Calculated properties

crystal  symmetry  case  theory  remark  result  experiment
KMgBi (100) surface  No. 129  4.9 Å thick  PBE  -  E_vac − E_CBM 2.28 eV  -
HfZrV2H8  R-3m  -  LAK  doubtful  magnetization M 0.30 μ_B/atom  -
rutile-type zirconium oxide (001) surface  No. 136  8.1 Å thick  LDA  -  ionization energy 5.49 eV  -
GeIn2Te4  R-3m  sheet, 1 layer  r²SCAN+rVV10  -  mean density of states in a window of roughly ±0.2 eV centred on E_F 0.196 states/eV per atom  -
ordered Sn0.25Ge0.75  No. 187  In_Sn, In doping level: 25%  r2SCAN  -  lattice parameter a 4.143 Å; c-axis lattice parameter 13.84 Å; mean dopant-site bond length (CN = 4) 2.678 Å; volume change per atom -0.370 %  -
Ni2Cu3 (10-11) surface  No. 166  8.7 Å thick  PBE  -  magnetization M 0.13 μ_B/atom  -
InAlPBi  R3m  (11-20) surface, 6.5 Å film  PBEsol  -  surface energy σ 0.55 J/m²  -
YAl3N4 (010) surface  No. 8  4.9 Å thick  PBE  -  surface energy σ 1.41 J/m²  -
Al2NP (11-20) surface  No. 156  8.6 Å thick  LDA  -  E_vac − E_CBM 4.10 eV  -
NbMoS3Se  No. 156  -  LDA  doubtful  mean density of states in a window of roughly ±0.4 eV centred on E_F 0.376 states/eV per atom  -
orthorhombic tridymite (silicon dioxide)  No. 20  (110) face, 4.4 Å thick  PBE  -  E_vac − E_CBM 2.97 eV  SiO2 (amorphous): electron affinity = 0.9 eV (298 K)
MnP  Pnma  (001) surface, 8.7 Å film  PBEsol  doubtful  surface energy σ 2.62 J/m²  -